crystal  space group  observed  theory  remark  result
F6MnNa3  P-1  -  r²SCAN+U  the magnetic order is undecided  largest atomic magnetic moment 3.30 μ_B; net magnetization 0.38 T; lowest energy among non-FM spin configurations, referenced to FM 0.0 meV per magnetic atom
Co2Ge2La  I4/mmm  -  DFT-r2SCAN  -  largest atomic magnetic moment 1.10 μ_B; net magnetization 0.00 T; abs((N_↑ − N_↓)/(N_↑ + N_↓)) at EF 0.0 %; lowest energy among non-FM spin configurations, referenced to FM -23.9 meV per magnetic atom
EuO6Ta2  P-31m  -  DFT-PBE  -  largest atomic magnetic moment 6.62 μ_B; net magnetization 0.63 T; lowest energy among non-FM spin configurations, referenced to FM 1 meV per magnetic atom
FeMnO6Y2  P21/c  -  r²SCAN+U  -  largest atomic magnetic moment 3.89 μ_B; net magnetization 0.00 T; lowest energy among non-FM spin configurations, referenced to FM -79.8 meV per magnetic atom
O2U  Immm  O2U (Fm-3m): ordered moment 1.82 μB (for U, neutron diffraction)  DFT-r2SCAN  -  largest atomic magnetic moment 1.66 μ_B; net magnetization 0.00 T; lowest energy among non-FM spin configurations, referenced to FM -7.9 meV per magnetic atom
MnFe2S4  Fd-3m  -  r²SCAN+rVV10  -  largest atomic magnetic moment 3.72 μ_B; net magnetization 0.46 T; abs((N_↑ − N_↓)/(N_↑ + N_↓)) at EF 35 %; lowest energy among non-FM spin configurations, referenced to FM -198 meV per magnetic atom
F6NiOs  R-3  -  r²SCAN+U  -  largest atomic magnetic moment 1.73 μ_B; net magnetization 0.00 T
double perovskite CoMnO6Y2  -  -  DFT-PBE  -  largest atomic magnetic moment 2.47 μ_B; net magnetization 0.00 T; lowest energy among non-FM spin configurations, referenced to FM -15 meV per magnetic atom
Cl7Mn2Na2  C2/m  -  r²SCAN+U  -  largest atomic magnetic moment 4.16 μ_B; net magnetization 0.40 T; lowest energy among non-FM spin configurations, referenced to FM 1 meV per magnetic atom
B2 BeCo  -  -  DFT-PBE  -  largest atomic magnetic moment 0.40 μ_B; net magnetization 0.25 T; abs((N_↑ − N_↓)/(N_↑ + N_↓)) at EF 59 %; lowest energy among non-FM spin configurations, referenced to FM 9 meV per magnetic atom
ClCr2CuSeTe2  Ima2  -  DFT-r2SCAN  -  largest atomic magnetic moment 3.09 μ_B; net magnetization 0.42 T; abs((N_↑ − N_↓)/(N_↑ + N_↓)) at EF 55 %; lowest energy among non-FM spin configurations, referenced to FM 15 meV per magnetic atom
Ca2MnNiO6  R3  -  r²SCAN+U  the magnetic order is undecided  largest atomic magnetic moment 2.63 μ_B; net magnetization 0.31 T; lowest energy among non-FM spin configurations, referenced to FM 0.0 meV per magnetic atom
B2HMn6  I4/mcm  -  DFT-r2SCAN  -  largest atomic magnetic moment 2.84 μ_B; net magnetization 0.00 T; abs((N_↑ − N_↓)/(N_↑ + N_↓)) at EF 0.0 %
Al2BeMnO6  Pmn21  -  r²SCAN+U  the magnetic order is undecided  largest atomic magnetic moment 2.55 μ_B; net magnetization 0.41 T; lowest energy among non-FM spin configurations, referenced to FM 0.0 meV per magnetic atom
AuTe2U  P3m1  -  DFT-PBE  -  largest atomic magnetic moment 2.67 μ_B; net magnetization 0.27 T; abs((N_↑ − N_↓)/(N_↑ + N_↓)) at EF 79 %; lowest energy among non-FM spin configurations, referenced to FM 24 meV per magnetic atom
CoSiY  Pnma  -  DFT-r2SCAN  -  largest atomic magnetic moment 1.09 μ_B; net magnetization 0.00 T; abs((N_↑ − N_↓)/(N_↑ + N_↓)) at EF 0.0 %; lowest energy among non-FM spin configurations, referenced to FM -39 meV per magnetic atom
Ba3CrO5  I4/mcm  -  r²SCAN+U  -  largest atomic magnetic moment 1.49 μ_B; net magnetization 0.00 T; lowest energy among non-FM spin configurations, referenced to FM -1 meV per magnetic atom
CoK2MnS4  C222  -  DFT-r2SCAN  -  largest atomic magnetic moment 3.39 μ_B; net magnetization 0.00 T; abs((N_↑ − N_↓)/(N_↑ + N_↓)) at EF 99 %; lowest energy among non-FM spin configurations, referenced to FM -300 meV per magnetic atom
SrMn3O6  P-31m  -  DFT-r2SCAN  the magnetic order is undecided  largest atomic magnetic moment 3.81 μ_B; net magnetization 0.00 T; lowest energy among non-FM spin configurations, referenced to FM -110.1 meV per magnetic atom
CrF6Li3  R-3  -  r²SCAN+U  the magnetic order is undecided  largest atomic magnetic moment 2.40 μ_B; net magnetization 0.34 T; lowest energy among non-FM spin configurations, referenced to FM 0.0 meV per magnetic atom
NaV2O5  C2/m  -  r²SCAN+U  -  largest atomic magnetic moment 0.39 μ_B; net magnetization 0.00 T; lowest energy among non-FM spin configurations, referenced to FM -5 meV per magnetic atom
TiFeCo2  Pm-3m  -  DFT-r2SCAN  -  largest atomic magnetic moment 3.16 μ_B; net magnetization 1.35 T; abs((N_↑ − N_↓)/(N_↑ + N_↓)) at EF 33 %; lowest energy among non-FM spin configurations, referenced to FM 184 meV per magnetic atom
Co2F11Rb4  I4mm  -  r²SCAN+U  the magnetic order is undecided  largest atomic magnetic moment 0.91 μ_B; net magnetization 0.04 T; lowest energy among non-FM spin configurations, referenced to FM 0.0 meV per magnetic atom
LiCuFeF6  Pc  -  r²SCAN+U  -  largest atomic magnetic moment 4.04 μ_B; net magnetization 0.47 T; lowest energy among non-FM spin configurations, referenced to FM -26 meV per magnetic atom
Na2Fe2F7  Imma  Na2Fe2F7 (weberite): saturation moment per atom 0.0682 μB (4.2 K)  r²SCAN+U  -  largest atomic magnetic moment 4.07 μ_B; net magnetization 0.08 T; lowest energy among non-FM spin configurations, referenced to FM -35 meV per magnetic atom
Co3Li2MnO6  C2/m  -  r²SCAN+U  -  largest atomic magnetic moment 2.93 μ_B; net magnetization 1.30 T; lowest energy among non-FM spin configurations, referenced to FM 6.6 meV per magnetic atom
FeGePt  F-43m  -  DFT-r2SCAN  -  largest atomic magnetic moment 3.45 μ_B; net magnetization 0.88 T; abs((N_↑ − N_↓)/(N_↑ + N_↓)) at EF 46 %; lowest energy among non-FM spin configurations, referenced to FM 145.9 meV per magnetic atom
Cl2Cu3H6MgO6  R-3m  -  r²SCAN+rVV10  the magnetic order is undecided  largest atomic magnetic moment 0.69 μ_B; net magnetization 0.06 T; lowest energy among non-FM spin configurations, referenced to FM -24 meV per magnetic atom
O2V  R-3  -  DFT-r2SCAN  -  largest atomic magnetic moment 1.37 μ_B; net magnetization 0.00 T
Cu2MgO4  C2/m  -  r²SCAN+rVV10  -  largest atomic magnetic moment 1.00 μ_B; net magnetization 0.00 T; lowest energy among non-FM spin configurations, referenced to FM -10 meV per magnetic atom
Ca3Fe2O6  I4/mmm  -  DFT-r2SCAN  -  largest atomic magnetic moment 3.54 μ_B; net magnetization 0.00 T; lowest energy among non-FM spin configurations, referenced to FM -290 meV per magnetic atom
Mn3Pt5Sb5Ti2  Imm2  -  DFT-r2SCAN  -  largest atomic magnetic moment 4.30 μ_B; net magnetization 0.54 T; abs((N_↑ − N_↓)/(N_↑ + N_↓)) at EF 100 %; lowest energy among non-FM spin configurations, referenced to FM 22 meV per magnetic atom